Computed values

With CCSD(T)//ωB97X-D3(BJ), we obtain for the gas-phase dissociative electron attachment e⁻ + Mo(OEt) → Mo⁻ + OEt (remark: not checked against measurements; a structure keeps a stray imaginary mode) a thermochemical threshold at 0 K of 2.36 eV.